DFT results

Task: estimate the r2SCAN result for YBiCu2O2Se2 [P4mm].
Answer: elastic tensor component C11 172 GPa, elastic tensor component C12 58.9 GPa, elastic tensor component C13 60.0 GPa, elastic tensor component C33 110 GPa, elastic tensor component C44 28.5 GPa and elastic tensor component C66 44.2 GPa

Task: estimate the r2SCAN+rVV10 and r2SCAN result for Ga3AsSe3 [Cm].
Answer: elastic tensor component C44 34.6 GPa, elastic tensor component C55 24.8 GPa, elastic tensor component C66 18.9 GPa, elastic tensor component C15 -1.8 GPa, elastic tensor component C25 4.7 GPa and elastic tensor component C35 -12.5 GPa

Task: estimate the r2SCAN+U and HSE06 result for MnSnTeO6 [P321].
Answer: elastic tensor component C11 269 GPa, elastic tensor component C12 117 GPa, elastic tensor component C13 109 GPa, elastic tensor component C33 188 GPa, elastic tensor component C44 63.4 GPa and elastic tensor component C14 2.1 GPa

Task: estimate the r2SCAN+U and HSE06 result for MnPtHfO₆ [P4₂nm].
Answer: elastic tensor component C11 284 GPa, elastic tensor component C12 226 GPa, elastic tensor component C13 174 GPa, elastic tensor component C33 434 GPa, elastic tensor component C44 102 GPa and elastic tensor component C66 225 GPa

Q: What does r2SCAN and HSE06 give for Gd₃MnAlS₇ [P6₃]?
A: The elastic tensor component C11 is 112 GPa, the elastic tensor component C12 is 34.2 GPa, the elastic tensor component C13 is 45.2 GPa, the elastic tensor component C33 is 94.5 GPa and the elastic tensor component C44 is 41.3 GPa.

Q: What does r2SCAN+U and HSE06 give for Ca₆Ni₅O₁₅ [P2₁]?
A: The elastic tensor component C46 is 4.4 GPa.

Task: estimate the r2SCAN result for Cs₂Al₂As₂O₇ [Imm2].
Answer: elastic tensor component C44 11.8 GPa, elastic tensor component C55 30.8 GPa and elastic tensor component C66 18.7 GPa

Q: What does r2SCAN+rVV10 and r2SCAN give for La5InTe8 [I-4]?
A: The elastic tensor component C16 is 4.0 GPa.

Q: What does r2SCAN give for CuAlTeS [I2₁2₁2₁]?
A: The elastic tensor component C44 is 41.8 GPa, the elastic tensor component C55 is 39.9 GPa and the elastic tensor component C66 is 43.5 GPa.

Task: estimate the r2SCAN+rVV10 and r2SCAN result for Au₃NbTe₄ [P4̄3m].
Answer: elastic tensor component C11 61.2 GPa, elastic tensor component C12 19.7 GPa and elastic tensor component C44 17.1 GPa

Q: What does r2SCAN+rVV10 and r2SCAN give for Ba2YScS5 [Cmc21]?
A: The elastic tensor component C11 is 93.7 GPa, the elastic tensor component C12 is 36.6 GPa, the elastic tensor component C13 is 38.4 GPa, the elastic tensor component C22 is 122 GPa, the elastic tensor component C23 is 34.7 GPa and the elastic tensor component C33 is 63.2 GPa.

Task: estimate the r2SCAN result for ordered Mg₀.₅Hg₀.₅S [I4̄2d].
Answer: elastic tensor component C11 71.2 GPa, elastic tensor component C12 52.3 GPa, elastic tensor component C13 52.8 GPa, elastic tensor component C33 73.9 GPa, elastic tensor component C44 26.3 GPa and elastic tensor component C66 26.1 GPa

Q: What does r2SCAN give for AlNb₃(PO₄)₆ [R3]?
A: The elastic tensor component C15 is 2.3 GPa.

Task: estimate the r2SCAN result for ullmannite-type IrSbSe.
Answer: elastic tensor component C11 293 GPa, elastic tensor component C12 67.9 GPa and elastic tensor component C44 77.6 GPa

Task: estimate the r2SCAN result for Ag₂SbBS₄ [Pmn2₁].
Answer: elastic tensor component C11 150 GPa, elastic tensor component C12 35.3 GPa, elastic tensor component C13 39.0 GPa, elastic tensor component C22 79.9 GPa, elastic tensor component C23 35.7 GPa and elastic tensor component C33 108 GPa

Q: What does r2SCAN+rVV10 and PBEsol+U give for AgFe₂GaTe₄ [I4̄2m]?
A: The elastic tensor component C11 is 60.8 GPa, the elastic tensor component C12 is 45.9 GPa, the elastic tensor component C13 is 42.3 GPa, the elastic tensor component C33 is 63.4 GPa, the elastic tensor component C44 is 22.2 GPa and the elastic tensor component C66 is 21.8 GPa.

Task: estimate the r2SCAN result for Ba₅Si₂N₆ [P2₁2₁2₁].
Answer: elastic tensor component C11 115 GPa, elastic tensor component C12 45.9 GPa, elastic tensor component C13 54.6 GPa, elastic tensor component C22 87.8 GPa, elastic tensor component C23 49.5 GPa and elastic tensor component C33 123 GPa

Task: estimate the r2SCAN+rVV10 and r2SCAN result for selenium monosulfide [C2].
Answer: elastic tensor component C11 17.3 GPa, elastic tensor component C12 2.0 GPa, elastic tensor component C13 14.2 GPa, elastic tensor component C22 31.5 GPa, elastic tensor component C23 -1.7 GPa and elastic tensor component C33 20.6 GPa

Q: What does r2SCAN give for Ga₂GeSe [I4̄2d]?
A: The elastic tensor component C11 is 91.4 GPa, the elastic tensor component C12 is 45.7 GPa, the elastic tensor component C13 is 42.0 GPa, the elastic tensor component C33 is 95.6 GPa, the elastic tensor component C44 is 44.8 GPa and the elastic tensor component C66 is 47.8 GPa.

Task: estimate the r2SCAN result for beta-lithium arsenate.
Answer: elastic tensor component C44 36.6 GPa, elastic tensor component C55 43.5 GPa and elastic tensor component C66 40.4 GPa

Task: estimate the PBEsol+U result for barium manganese fluoride [Cmc2₁].
Answer: elastic tensor component C44 21.2 GPa, elastic tensor component C55 34.2 GPa and elastic tensor component C66 21.0 GPa

Task: estimate the r2SCAN+rVV10 and r2SCAN result for BiInSe₃ [R3m].
Answer: elastic tensor component C11 78.6 GPa, elastic tensor component C12 40.3 GPa, elastic tensor component C13 18.6 GPa, elastic tensor component C33 36.2 GPa, elastic tensor component C44 10.4 GPa and elastic tensor component C14 1.1 GPa

Q: What does r2SCAN+rVV10 and r2SCAN give for AgCu₂NbSe₄ [P4̄2m]?
A: The elastic tensor component C11 is 78.6 GPa, the elastic tensor component C12 is 17.3 GPa, the elastic tensor component C13 is 14.4 GPa, the elastic tensor component C33 is 67.9 GPa, the elastic tensor component C44 is 11.4 GPa and the elastic tensor component C66 is 20.6 GPa.

Task: estimate the r2SCAN result for GeSiON₂ [P2₁].
Answer: elastic tensor component C44 102 GPa, elastic tensor component C55 74.0 GPa, elastic tensor component C66 70.7 GPa, elastic tensor component C15 -17.2 GPa, elastic tensor component C25 -5.5 GPa and elastic tensor component C35 0.5 GPa

Task: estimate the r2SCAN result for thallium(I) orthovanadate [Imm2].
Answer: elastic tensor component C44 9.4 GPa, elastic tensor component C55 9.7 GPa and elastic tensor component C66 10.2 GPa

Task: estimate the r2SCAN result for Sr2GeO4 [Pna21].
Answer: elastic tensor component C11 165 GPa, elastic tensor component C12 43.2 GPa, elastic tensor component C13 48.1 GPa, elastic tensor component C22 140 GPa, elastic tensor component C23 61.2 GPa and elastic tensor component C33 153 GPa

Q: What does r2SCAN+U and HSE06 give for LiFeSe₄O₁₀ [Pnc2]?
A: The elastic tensor component C44 is 35.3 GPa, the elastic tensor component C55 is 30.1 GPa and the elastic tensor component C66 is 48.4 GPa.

Task: estimate the r2SCAN result for Al₄SnO₇ [Pmn2₁].
Answer: elastic tensor component C11 128 GPa, elastic tensor component C12 36.7 GPa, elastic tensor component C13 11.9 GPa, elastic tensor component C22 140 GPa, elastic tensor component C23 20.1 GPa and elastic tensor component C33 90.4 GPa

Q: What does r2SCAN give for SrO3 [Aea2]?
A: The elastic tensor component C11 is 74.2 GPa, the elastic tensor component C12 is 73.0 GPa, the elastic tensor component C13 is 43.9 GPa, the elastic tensor component C22 is 111 GPa, the elastic tensor component C23 is 57.6 GPa and the elastic tensor component C33 is 89.6 GPa.

Q: What does r2SCAN+rVV10 and r2SCAN give for PNF₂ [Cmc2₁]?
A: The elastic tensor component C11 is 30.7 GPa, the elastic tensor component C12 is 3.0 GPa, the elastic tensor component C13 is 8.8 GPa, the elastic tensor component C22 is 28.5 GPa, the elastic tensor component C23 is 11.4 GPa and the elastic tensor component C33 is 75.0 GPa.

Q: What does r2SCAN give for SrMg₂Ga₂N₄ [Cm]?
A: The elastic tensor component C44 is 68.5 GPa, the elastic tensor component C55 is 95.4 GPa, the elastic tensor component C66 is 71.2 GPa, the elastic tensor component C15 is -6.4 GPa, the elastic tensor component C25 is -0.1 GPa and the elastic tensor component C35 is 1.9 GPa.

Q: What does r2SCAN give for Pb₃Zn₃(TeO₆)(PO₄)₂ [P321]?
A: The elastic tensor component C11 is 124 GPa, the elastic tensor component C12 is 57.2 GPa, the elastic tensor component C13 is 68.4 GPa, the elastic tensor component C33 is 148 GPa, the elastic tensor component C44 is 34.3 GPa and the elastic tensor component C14 is -2.0 GPa.